Simulation summary

When a surface Si atom (bonded to 4 O, and to O of the adsorbate; 1.5 Å below the adsorbate-free surface's top heavy atom) beside intact adsorbed BuPO3H2 on dried a-SiO2 slab with a free OH coverage of 1.4 nm⁻² and strained Si exposed at the surface (coverage = 0.69/nm2) is calculated with r2SCAN on r2SCAN+rVV10 geometries (remark: one small patch, and a learned potential made the glass; the surface is metastable, as it has a lower form; at best metastable, as a reacted form is lower), the initial-state Bader charge of Si (no core hole) is 3.23 e and the Bader atomic charge q(Si) in the core-hole final state, hole charge counted is 3.36 e.
We ran r2SCAN on r2SCAN+rVV10 geometries on a surface Si atom (bonded to 3 Si, and to N of the adsorbate; 0.4 Å below the adsorbate-free surface's top heavy atom; one of 2 alike) beside intact adsorbed SiH2(NMe2)2 on clean Si(100)-p(2×2) with buckled dimers (coverage = 0.85/nm2) (remark: partly dissociated, with a bond stretched by over 18%) and found that its initial-state Bader charge of Si (no core hole) is 0.41 e and its Bader atomic charge q(Si) in the core-hole final state, hole charge counted is -0.53 e.
We ran r2SCAN on r2SCAN+rVV10 geometries on a Si atom (in C2H7NSi; bonded to H and N, and to 2 N of the surface) of the adsorbed product of the step N-H* + N-SiH(NMe2)2* → (N)2SiH(NMe2)* + HNMe2 (earlier: SiH(NMe2)3 binds at N-H and loses NMe2 as HNMe2) on NH2- and NH-covered beta-phase Si3N4(0001) (6.0 and 6.0 per nm², respectively) (coverage = 0.67/nm2) (remark: the product may have lower forms) and found that its initial-state Bader charge of Si (no core hole) is 2.97 e, its Bader atomic charge q(Si) in the core-hole final state, hole charge counted is 2.70 e and its adsorbate Bader electron gain in the core-hole state (overstates charge transfer) is 0.61.